Computed values

According to WC, a (001) film of Sr2SbBr (about 10 Å thick ({100} on the underlying cubic axes)) has an EA of 2.79 eV.
According to SOGGA11, a neutral Ni-on-Sc antisite in ScNi3B2 [Imma] (36-atom cell, from the pure elements) (remark: doubtful: it includes the strain energy of another functional's geometry) has a defect formation energy of 0.94 eV.